Simulation summary

PET-OMat-S (machine-learned potential) gives an In-for-Ge substitution (InGe) (next to 1 Ge, 3 Rh and 5 Y) in Y3RhGe3 (No. 2) (1 in 12) a substitution energy of 1.0 eV.
MACE-MPA-0 (machine-learned potential) gives a Pb-for-In substitution (PbIn) in AgInSTe (No. 24) (1 in 8) a substitution energy of 0.8 eV.